Simulation summary

Q: What does r²SCAN give for an O atom (bonded to 2 In and 1 Ga; 2.80 Å from the defect) at an O vacancy holding one H (charge -1; as H on metal; the missing O was bonded to 2 In and 1 Ga; nearest metals In at 1.4 Å, In at 2.1 Å, Ga at 2.7 Å, Ga at 3.2 Å and Zn at 3.2 Å) in amorphous InGaZnO4 with a low mass density of 5.53 g cm⁻³ (remark: not checked against measurements; a learned potential made the glass; it may ionize in a larger cell; metals trap two of the electrons, and in HSE06 such forms are almost never as stable as charge +1; without the cell's charged background, about 0.2 eV higher per unit of positive charge; with the core hole its sign may differ)?
A: The O 1s binding energy shift in the initial-state approximation, relative to the O mean in the pristine film is -0.50 eV and the initial-state oxygen 1s core-electron binding energy minus that of the same atom without the defect is -0.05 eV.